Calculated properties

rhombohedral BiMgTe (space group R-3m, No. 166) was studied in HSE06, where its calculated energy band gap equals 0.00 eV. tetragonal Li3Mg13Al13As4Se8S20 (space group P-42m, No. 111) was studied in HSE06, where its calculated energy band gap equals 3.65 eV.